First-principles data

B3LYP-D4/C-PCM run on the first intermediate in the aqueous cleavage of the Ge-Si bond of GeH3-SiH3 (a cluster model of SiGe) by F⁻ with NH4⁺, 3 further explicit waters, etchant at 1 mol/L, its parts already together, direct path with no adduct; at this point: with the bond broken and a new group on the center finished: Ge-Si distance (bond to the leaving group) = 3.536 Å, Ge-F distance (new bond) = 1.855 Å, angle between the new bond and the bond to the leaving group = 161 degrees
B3LYP-D4/C-PCM run on third transition state in the aqueous oxidation of the Ge-Si bond of Ge(SiH3)(OH)2-SiH3 (a cluster model of SiGe) by HO2⁻, 2 further explicit waters, etchant at 1 mol/L, multistep oxidation; at this point: Ge-O forms and O-O breaks finished: Ge-Si distance (bond to the leaving group) = 2.826 Å, magnitude of the imaginary frequency = 246 cm-1, Ge-O distance (forming bond) = 2.593 Å, angle between the forming bond and the bond to the leaving group = 37 degrees